Computed values

Calculations on Zn substituting for Cr in K2LiCrF6 (Fm-3m) (1 in 4) with r2SCAN yield a substitution energy E_sub of 3.87 eV.
Calculations on Bi substituting for As in BaNbNiAs2 (I-4m2) (1 in 10) with r2SCAN+SOC (remark: doubtful: it includes the strain energy of another functional's geometry) yield a substitution energy E_sub of 1.78 eV.
With PBEsol, we obtain for Au substituting for Be in zinc-blende BeSe (F-43m) (1 in 27) (remark: doubtful) a substitution energy E_sub of 2.98 eV.
With PET-OMat-S (machine-learned potential), we obtain for the point defect Ag(Mg) in MgYCuP₂ (P3m1) (substitution level 1/9) a substitution energy E_sub of 1.42 eV.
Calculations on Zn substituting for Au (10-fold site) in MgAu5As (P4/mmm) (1 in 20) with PET-OMat-S (machine-learned potential) yield a substitution energy E_sub of -0.10 eV.
With r2SCAN+rVV10, we obtain for the point defect Ti(Sc) (4-fold site) in CaMgSc₄O₈ (R3m) (substitution level 1/16) (remark: doubtful: the run may have ended in a false, metastable or unconverged electronic or spin state) a substitution energy E_sub of 2.33 eV.
With TM, we obtain for the point defect Fe(P) in wurtzite-derived Mg₂PN₃ (substitution level 1/6) (remark: doubtful: it includes the strain energy of another functional's geometry) a substitution energy E_sub of 4.72 eV.
With HSE06, we obtain for the point defect Sr(Ca) in CaAl₃Ge (P1) (substitution level 1/5) a substitution energy E_sub of -0.21 eV.